Within PBE0-D3(BJ), gaseous [Sn(OMe)4]2 is found to have a d_min(Sn-O), central atom to ligand of 1.949 angstrom, an upper end of the range of central Sn to ligand O distances of 2.153 angstrom, an IAO atomic charge at the Sn center of 1.82 e, a Bader partial charge on the Sn centre of 2.53 e and a distance between the two central atoms of 3.435 angstrom.

the CH2C(O)CHC(CH2)O adsorbate on Rh(111) was studied in optB88-vdW//rev-vdW-DF2 (remark: the same calculation in rev-vdW-DF2 missed its lab check), where its formation energy relative to CH4(g), H2O(g) and H2(g) equals 4.39 eV.

Within r²SCAN+rVV10, centrosymmetric orthorhombic (Pbcn) HfO2 with Sc dopants on 3.12% and Ta dopants on 3.12% of the metal sites (cell and ions relaxed to zero stress, single Hf30ScTaO64 SQS cell) is found to have a mean Bader charge on Sc atoms of 2.15 e, a mean Bader charge on Hf atoms of 2.74 e, a mean Bader charge on Ta atoms of 3.06 e and a mean Bader charge on O atoms of -1.36 e.

A Cl atom (in Cl4Mo; bonded to Mo, and to Cu of the surface; one of 2 alike) of the adsorbed product of the step MoCl5 → MoCl4* + Cl* on bare Cu(111) (coverage 1.14 per nm²) was studied in RPBE ΔSCF on r²SCAN+rVV10 geometries (remark: not checked against measurements; the product may have lower forms), where its Cl 2p3/2 core-level shift (CLS) from Cl bound to H in gas-phase HCl after conversion to the vacuum scale by adding the adsorbate-free surface's work function equals -4.41 eV.